DFT results

tantalum at the Σ5 (210)[001] symmetric tilt grain boundary in fcc rhodium, on a Rh site at a distance of 1.8 Å from the grain boundary plane, 1 solute atom per 0.81 nm² of boundary / r2SCAN (remark: this method missed its lab check) / segregation energy from a substitutional site in bulk Rh (negative if bound) -0.04 eV